Simulation summary

Q: What does rev-vdW-DF2 give for an ordered monolayer of the alkyne C10H18 (R-C≡CH → RCC* + ½ H2, R = octyl) on bare Pt(111) (4.28 molecules per nm², 2 per cell) (remark: this kind of calculation missed its lab check; such tilts were far too large)?
A: The mean polar angle of the tail axes w.r.t. the surface normal is 41 deg.